{"compound": "near-interface regular In–O bond, a-Al₂O₃ on a-InGaZnO₄", "system": "3.3 Å into the amorphous InGaZnO4 from interface 2, total charge 0, reaction: In-O + HF → In-F + H-O", "method": "HISS", "remark": "one path at one site in one model; a higher saddle may be missing; more than one step, with one saddle converged; no saddle lies above both ends; not checked against measurements", "reverse reaction barrier [eV]": 0.84}
{"compound": "diamond cubic silicon", "space_group": "Fd-3m", "system": "Taᵢ, in the lowest-energy configuration along its migration path", "method": "r2SCAN meta-GGA", "remark": "this method missed its lab check", "charge-state +1 relaxation volume, Fermi level pinned to the valence band edge [Å^3]": 8.8, "Ω_rel for q = +1 with EF at the conduction-band minimum [Å^3]": 6.0}
{"compound": "perovskite SrTiO3", "system": "(111) film clamped to the lattice of BaSnO3, space group Cc", "method": "r2SCAN+rVV10", "remark": "not checked against measurements", "normalized projection of the VBM onto O atoms": 0.98, "CBM Ti fraction": 0.83, "CBM O fraction": 0.13}
{"compound": "zirconium nitride (ZrN)", "space_group": "Fm-3m", "system": "Clᵢ, kick-out configuration with Cl on the N site, in equilibrium with 1 bar HCl and 1 bar H₂, provided no compound precipitates", "method": "RPBE on rescaled r2SCAN geometries", "remark": "not checked against measurements; the small cell strains the interstitial, raising its energy", "log10 of the chlorine solubility (atoms per host atom) at 100 °C": -106.9, "log10 of the chlorine solubility (atoms per host atom) at 400 °C": -61.4, "log10 of the chlorine solubility (atoms per host atom) at 800 °C": -40.2}